DFT results

Compound & Symmetry & Theory & Interband contribution to ε_2 at 3 eV & Interband contribution to ε_2 at 5 eV \\
\hline
monoclinic Al1 Zn5 & C2/m & r²SCAN & 13 & 1.6 \\